{"formula": "F_O defect in a-Ga-Zn-O (Ga/Zn = 2/1)", "case": "at the oxygen site whose three bonds to gallium measured 1.89, 1.93 and 1.96 Å before defect formation", "xc": "HSE06 hybrid DFT", "remark": "a learned potential made the glass; not checked against measurements; one site in one model; includes a lasting rearrangement of the glass", "Fermi level, counted upwards from the conduction band minimum, at which the ion takes two electrons and parts into a neutral O vacancy and a distant ion (charge +1) [eV]": 0.50}
{"formula": "F_O defect in amorphous InGaZnO₄", "case": "O site originally coordinated by two Ga at 1.85 and 1.86 Å and one Zn at 2.11 Å", "xc": "HSE06 hybrid DFT", "remark": "a learned potential made the glass; not checked against measurements; one site in one model", "Fermi level, counted upwards from the conduction band minimum, at which the ion takes two electrons and parts into a neutral O vacancy and a distant ion (charge +1) [eV]": 0.51}